formula  case  functional  remark  result
(101) surface of α-cristobalite SiO2 with 4.9 Q³ silanols/nm²  band of the twist of CH2 bonded to C and N (mixed with the wag of CH2 bonded to two C; the higher in wavenumber of 2 such; one mode per cell) at the reacting site after the step O-H* + SiMe3(NC4H8) → O-SiMe2(NC4H8)* + CH4, 1.6 nm² cell  DFT-PBEsol  not checked against measurements; the product may have lower forms  infrared intensity (per cell, field normal to the surface) 0.8 km/mol
(OH + H)/Si(100)-(2×1) with one pair on every dimer and all pairs oriented alike along the row  band of the symmetric Si-O stretch of O bonded to two Si (mixed with the symmetric Si-C stretch of CH3 bonded to Si; one mode per cell) at the reacting site after the step O-H* + SiMe3(NMe2) → O-SiMe3* + HNMe2, 1.2 nm² cell  DFT-PBEsol  not checked against measurements; the product may have lower forms; rough, from few k-points  infrared intensity (per cell, summed over both in-plane directions) 11 km/mol
amorphous HfO2 with 6.7 OH per nm²  band of the Si-O stretch of O bonded to Hf and Si (one mode per cell) at the reacting site after the step O-H* + SiMe3(NMe2) → O-SiMe3* + HNMe2, 1.2 nm² cell  r2SCAN+rVV10  not checked against measurements; one small patch, and a learned potential made the glass; the product may have lower forms  infrared intensity (per cell, field normal to the surface) 240 km/mol